- zinc-blende GaAs (F-43m, no. 216), Sn_{Ga}-Si_{As} associate, charge state 0, C_3v symmetry: RPBE at r2SCAN's lattice average Si–Ga bond length (3 bonds of the defect Si, 64-site supercell, single k-point) 2.368 Å